First-principles data

The (100) face of monoclinic CoGe (16.9 Å film) was studied in DFT-PBEsol, where its work function equals 4.6 eV.
The (001) face of Pd4Se (space group P-421c) (5.6 Å film) was studied in DFT-r2SCAN, where its density of states within about 0.2 eV of the Fermi level equals 0.787 states/eV per atom.
Within DFT-PBEsol, the (100) face of MnP-type NiSi (5.1 Å film) is found to have a mean distance to the nearest neighbour of 2.259 Å, a distance between the film's outermost nuclei of 4.104 Å and a shortest distance between two atoms of 2.244 Å.
Experiment gives Mg0.5Zn0.5O (alloy) a band gap of 4.5 eV (film). The (10-10) face of ordered Mg0.5Zn0.5O (space group R-3m) (4.4 Å film) was studied in PBE+D3(BJ), where its calculated band gap equals 0.9 eV.
Within DFT-r2SCAN, KNaBiNbO6 (space group F-43m) (remark: doubtful) is found to have a hole mass (harmonic mean over directions) of 1.489 m_e.
Pb4MoWO10 (space group Cm) was studied in SevenNet-0 (machine-learned potential), where its volume equals 19 Å³ per atom.
Within PET-MAD-S 1.6+D3(BJ) (machine-learned potential), V_N^{×} (next to 2 Ge and 1 Si) in ordered Ge1.5Si1.5N4 (space group P-6) (28-atom cell, from the pure elements) is found to have a formation energy of 3.5 eV.
BiSbMnFeO6 (space group R3) was studied in DFT-r2SCAN (remark: doubtful), where its density of states within about 0.4 eV of the Fermi level equals 0.391 states/eV per atom and its spin polarisation near the Fermi level equals -47.49 %.
Experiment gives CdSe (wurtzite, P63mc) an ionisation energy of 6.5 eV. Within HSE06@PBE, the (11-20) face of wurtzite CdSe (space group P63mc) (8.6 Å film) is found to have an ionization energy of 6.4 eV.
CrTaO4 (space group I-4m2) was studied in DFT-PBE, where its magnetic moment equals 0.5 μB per atom.
A neutral Sb-on-As antisite in InGa3As2Sb2 (space group Amm2) (32-atom cell, from the pure elements) was studied in SevenNet-l3i5 (machine-learned potential), where its formation energy equals 0.4 eV.
AgCrSeTe (space group R3m) was studied in DFT (LDA) (remark: without LO-TO splitting), where its highest zone-center phonon equals 258 cm⁻¹.